Computed values

crystal & space group & theory & result & measured \\
\hline
Ta5V2Fe6 & R-3m & PBE & magnetic moment 0.52 μ_B/atom & - \\
zinc-blende BeS & F-43m & HSE06@PBE & computed band gap E_g 4.10 eV & band gap 5.5 eV \\